Calculated properties

## amorphous La2Hf2O7
HSE06 on r²SCAN+rVV10 cells results
remark: a learned potential made the glass
computed tail-to-tail band gap: 5.19 eV

## intermediate 2 of the aqueous Si(NHSiH₃)₂F-NHSiH₃ + H₂PO₄⁻ reaction (silicon nitride cluster model, Si–N cleavage), 3 further explicit waters, etchant at 1 mol/L, associative path; at this point: adduct
B3LYP-D4/C-PCM results
Si–N_LG distance (LG: leaving group): 2.003 Å
new Si–O bond length: 1.687 Å
angle between the newly formed bond and the leaving-group bond: 87 degrees